DFT-PBEsol gives the band of the C-C stretch of CH3 bonded to C (mixed with the N-C stretch of CH2 bonded to C and N; the lower in wavenumber of 2 such; one mode per cell) at the reacting site after the step (O)2Hf(NEtMe)2* + H2O → (O)2Hf(NEtMe)(OH)* + HNEtMe (earlier: Hf(NEtMe)4 binds at O-H and loses NEtMe as HNEtMe, then the grafted group loses NEtMe as HNEtMe to another O-H) on a-SiO2 with 4.1 surface OH sites per nm² (A_cell = 1.5 nm²) (remark: one small patch, and a learned potential made the glass; the product may have lower forms) an average length of the stretching bonds of 1.522 angstrom.